Calculated properties

Calculations on BiLa₃O₆ [R3̄] (gap: HSE06, wavelength: 589, thickness: 500) with r2SCAN with independent particles and HSE06's gap yield a spread in the absorption edge across light polarizations of 0.32 eV, an optical absorption coefficient α at 589 nm of 0.00 per μm, a theoretical maximum solar cell efficiency for a film 500 nm thick of 0.0 %, an ε_∞ (IPA) of 4.37 and an Abbe value of 25.2.

With r2SCAN with independent particles and G0W0's gap, we obtain for ordered In₀.₂₅Ga₀.₇₅N [Cm] a spread in the absorption edge across light polarizations of 0.14 eV, an ε_∞ (IPA) of 5.31, a theoretical maximum solar cell efficiency for a film 500 nm thick of 13.9 % and an optical absorption coefficient α at 589 nm of 0.00 per μm.

Calculations on Ag₂O₄W [Pnnm] (gap: HSE06, wavelength: 589, thickness: 500) with r2SCAN with independent particles and HSE06's gap yield a spread in the absorption edge across light polarizations of 0.07 eV, an optical absorption coefficient α at 589 nm of 0.00 per μm, a theoretical maximum solar cell efficiency for a film 500 nm thick of 0.5 %, an ε_∞ (IPA) of 4.75 and an Abbe value of 20.2.

With r2SCAN+rVV10 with independent particles and HSE06's gap, we obtain for half-Heusler NiSnZr a spread in the absorption edge across light polarizations of 0.00 eV, an ε_∞ (IPA) of 19.16 and an optical absorption coefficient α at 589 nm of 48.21 per μm.

With r2SCAN with independent particles and G0W0's gap, we obtain for zinc blende CdSe [F4̄3m] (gap: G0W0, wavelength: 589, thickness: 50) a spread in the absorption edge across light polarizations of 0.00 eV, an optical absorption coefficient α at 589 nm of 4.97 per μm, a theoretical maximum solar cell efficiency for a film 50 nm thick of 11.7 % and an ε_∞ (IPA) of 5.95. When CdSe (P63mc) is measured, the electronic permittivity is 5.8 (optical dielectric constant).

Calculations on Ag2Ta4O11 [R-3c] (gap: own, wavelength: 589, thickness: 500) with r2SCAN with independent particles and r2SCANh's gap yield a spread in the absorption edge across light polarizations of 0.07 eV, an optical absorption coefficient α at 589 nm of 0.00 per μm, a theoretical maximum solar cell efficiency for a film 500 nm thick of 0.0 %, an ε_∞ (IPA) of 5.03 and an Abbe value of 23.1.

Calculations on ilmenite-type O₃TiZn [R3̄] (gap: own, wavelength: 589, thickness: 500) with r2SCAN with independent particles and r2SCANh's gap yield a spread in the absorption edge across light polarizations of 0.10 eV, an optical absorption coefficient α at 589 nm of 0.00 per μm, a theoretical maximum solar cell efficiency for a film 500 nm thick of 0.0 %, an ε_∞ (IPA) of 4.97 and an Abbe value of 22.9.

With r2SCAN with independent particles and r2SCANh's gap, we obtain for Cs₂O₁₁Ti₅ [C2/m] (gap: own, wavelength: 589, thickness: 500) a spread in the absorption edge across light polarizations of 0.36 eV, an optical absorption coefficient α at 589 nm of 0.00 per μm, a theoretical maximum solar cell efficiency for a film 500 nm thick of 0.0 %, an ε_∞ (IPA) of 3.97 and an Abbe value of 24.5.

With r2SCAN with independent particles and HSE06's gap, we obtain for O₆PbTi₂ [Pbcn] (gap: HSE06, wavelength: 589, thickness: 500) a spread in the absorption edge across light polarizations of 0.13 eV, an optical absorption coefficient α at 589 nm of 0.00 per μm, a theoretical maximum solar cell efficiency for a film 500 nm thick of 0.9 %, an ε_∞ (IPA) of 5.72 and an Abbe value of 15.7.

Calculations on CaMoO₃ [Pnma] with r2SCAN+U with independent particles and r2SCAN+U's gap yield a spread in the absorption edge across light polarizations of 0.13 eV, an ε_∞ (IPA) of 6.12, an optical absorption coefficient α at 589 nm of 20.45 per μm and a theoretical maximum solar cell efficiency for a film 100 nm thick of 13.7 %.

Calculations on As₂BaCa₂O₈ [R3̄] (gap: HSE06, wavelength: 589, thickness: 500) with r2SCAN with independent particles and HSE06's gap yield a spread in the absorption edge across light polarizations of 0.04 eV, an optical absorption coefficient α at 589 nm of 0.00 per μm, a theoretical maximum solar cell efficiency for a film 500 nm thick of 0.0 %, an ε_∞ (IPA) of 3.17 and an Abbe value of 54.7.

Calculations on ordered Sc₀.₅Ga₀.₅N [Pmc2₁] (gap: HSE06, wavelength: 589, thickness: 500) with r2SCAN with independent particles and HSE06's gap yield a spread in the absorption edge across light polarizations of 0.59 eV, an optical absorption coefficient α at 589 nm of 0.00 per μm, a theoretical maximum solar cell efficiency for a film 500 nm thick of 0.2 %, an ε_∞ (IPA) of 5.54 and an Abbe value of 21.6.

Calculations on Cu2VO3(AsO4) [Cc] with r2SCAN+U with independent particles and r2SCAN+U's gap yield a spread in the absorption edge across light polarizations of 0.10 eV, an ε_∞ (IPA) of 4.41, an optical absorption coefficient α at 589 nm of 0.00 per μm and a theoretical maximum solar cell efficiency for a film 30 nm thick of 4.44 %.

With r2SCAN with independent particles and HSEsol's gap, we obtain for Ca2PdH4 [I4/mmm] (gap: own, wavelength: 589, thickness: 500) a spread in the absorption edge across light polarizations of 1.73 eV, an optical absorption coefficient α at 589 nm of 63.20 per μm, a theoretical maximum solar cell efficiency for a film 500 nm thick of 11.9 % and an ε_∞ (IPA) of 10.92.

Calculations on GeTe [Pnma] (gap: HSE06, wavelength: 589, thickness: 500) with r2SCAN+D4 with independent particles and HSE06's gap yield a spread in the absorption edge across light polarizations of 0.09 eV, an optical absorption coefficient α at 589 nm of 24.34 per μm, a theoretical maximum solar cell efficiency for a film 500 nm thick of 13.6 % and an ε_∞ (IPA) of 16.18. Experiment gives GeTe (R3m) an electronic permittivity of 36 (295 K).

With r2SCAN+U with independent particles and r2SCAN+U's gap, we obtain for PtCrSbO6 [P42nm] a spread in the absorption edge across light polarizations of 0.20 eV, an ε_∞ (IPA) of 6.06, an optical absorption coefficient α at 589 nm of 1.07 per μm and a theoretical maximum solar cell efficiency for a film 50 nm thick of 4.7 %.